Computed values

Hf2Ti3CN4 in No. 107, P on the N site (P_N) (site 2 of 4), sublattice concentration 1/20 / DFT (r2SCAN) / mean density of states in a window of roughly ±0.4 eV centred on EF 0.367 states/eV per atom
Zr5TiPt4Ni2 in No. 6 / DFT (r2SCAN) / mean density of states in a window of roughly ±0.4 eV centred on EF 0.723 states/eV per atom
TiMo5Pt2 in No. 115 / optB88-vdW / mean density of states in a window of roughly ±0.4 eV centred on EF 1.039 states/eV per atom
NbTi5O12 in No. 12, neutral H interstitial (H_i), 36-atom supercell / DFT (r2SCAN) / mean density of states in a window of roughly ±0.4 eV centred on EF 0.496 states/eV per atom
Ta4MnSi in P4/mcc / DFT (r2SCAN) / mean density of states in a window of roughly ±0.4 eV centred on EF 0.928 states/eV per atom
scandium monotelluride in No. 194, Sn on the Sc site (Sn_Sc), 6.25% Sn substitution / DFT (r2SCAN) / mean density of states in a window of roughly ±0.4 eV centred on EF 0.640 states/eV per atom
LuY2Fe3Co6 in No. 166 / DFT-PBEsol / mean density of states in a window of roughly ±0.4 eV centred on EF 1.079 states/eV per atom / spin polarization near the Fermi level -36.83 % / largest on-site spin moment 2.372 μB
TaTiCu3Ga in No. 38 / hybrid DFT (HSE06) / mean density of states in a window of roughly ±0.4 eV centred on EF 0.650 states/eV per atom / ΔH_mix relative to Ti2Cu3Ga (Cmmm) and Ta2Cu3Ga (Cmmm) 58.05 meV per atom
MoAl4 in No. 8, Ga on the Al site (Ga_Al) (site 6 of 7), sublattice concentration 1/24 / hybrid DFT (HSE06) / mean density of states in a window of roughly ±0.4 eV centred on EF 0.254 states/eV per atom
MgFeBi2O6 in No. 146, Sc on the Mg site (Sc_Mg), sublattice concentration 1/4 / DFT-PBEsol / mean density of states in a window of roughly ±0.4 eV centred on EF 0.269 states/eV per atom / spin polarization near the Fermi level -47.48 % / net spin magnetisation per cell 15 μB / largest on-site spin moment 3.791 μB
tin monotelluride in No. 69 / hybrid DFT (HSE06) / mean density of states in a window of roughly ±0.4 eV centred on EF 0.183 states/eV per atom
Mg2Sc3MnS8 in No. 166, neutral antisite Mg on the Sc sublattice (Mg_Sc), 28-atom supercell / DFT-PBEsol / mean density of states in a window of roughly ±0.4 eV centred on EF 0.138 states/eV per atom / spin polarization near the Fermi level 65.04 % / net spin magnetisation per cell 7 μB / largest on-site spin moment 3.250 μB